{"compound": "O-deficient site (V_O) with 2 H added, close to the a-Al2O3/a-InGaZn4O7 interface", "system": "0.7 Å into the amorphous Al2O3 from interface 1", "method": "HSE06", "remark": "one site in one model; the passivant doesn't stay bonded at the defect", "net magnetic moment (spin only) in charge state +3 [μB]": 1, "largest Hirshfeld atomic magnetic moment, on Zn, in charge state +3 [μB]": 0.41}
{"compound": "bare Co(0001)", "system": "Cl atom (in Cl2MoO; bonded to Mo, and to Co of the surface) of the adsorbed product of the step MoO2Cl2 → MoOCl2* + O*, coverage 1.19 per nm²", "method": "PBEsol ΔSCF on r2SCAN+rVV10 geometries", "remark": "its lab check passed, but had no case like this; the product may have lower forms", "binding energy E_b of the chlorine 2p3/2 level with respect to the Fermi energy after calibration to one experimental line [eV]": 198.80}
{"compound": "non-crystalline SiCN hydrogenated to 21 at.% H (cell formula Si46N32C26H28)", "system": "one CO2 molecule, at one cell's bottleneck, in a ring of 10 Si, 6 C and 4 N atoms, centred 1.66 Å from the nearest atom of the undisturbed glass, closest contact O to H 2.18 Å", "method": "r2SCAN+rVV10", "remark": "not checked against measurements; the glass is a bond-switching model; for the intact gas, which may also react with the glass", "percolation barrier for permeation through the glass, measured from the free gas [eV]": 0.40, "E_TS − E_min for diffusion (TS: highest point of the easiest path through the glass, min: lowest-energy site) [eV]": 0.84, "zero-point contribution to the permeation barrier [eV]": 0.03}
{"compound": "MoSi2 (moly disilicide)", "space_group": "I4/mmm, tetragonal", "system": "C11b structure, in tension along [100], other stresses relaxed", "method": "PBEsol", "remark": "the same calculation in r2SCAN missed its lab check; in r2SCAN an instability sets in before the peak", "ideal tensile strength (ITS, first local maximum in true stress) [GPa]": 36.6}
{"compound": "monoclinic zirconium(IV) oxide", "system": "Os_{Zr} center, net spin 2 μB at charge +2 and 3 μB at charge +1", "method": "HSE06", "ΔQ (+2/+1) [amu^½ Å]": 4.78, "ΔR_max between charge states +2 and +1 [Å]": 0.52}
{"compound": "wurtzite ZnO with In on 4.17% of the cation sites and compensating vacancies on 2.08% of the cation sites", "system": "stress-free, one quasi-random Zn45In2O48 cell", "method": "PBEsol", "remark": "not checked against measurements; the gap is narrow, which makes responses unsure", "thickness coupling coefficient kt² [%]": 15.3}
{"compound": "gas-phase dissociation MoMe⁺ → Mo + CH3⁺", "method": "ωB97M-V//ωB97X-D3(BJ)", "remark": "not checked against measurements", "D(0 K) [eV]": 4.65}
{"compound": "otherwise H-covered Ge(110)", "system": "band of the rock of SiH2 bonded to Ge and Si (mixed with the rock of SiH3 bonded to Si; one mode per cell) at the reacting site after the step Si2H6(g) → Si2H5* + H* (at two bonded surface atoms (bare Ge and bare Ge)), 1.4 nm² cell", "method": "r2SCAN+rVV10", "remark": "the product may have lower forms; less sure, as it couples to atoms that were held", "proportion of the band due to the named motion [%]": 68}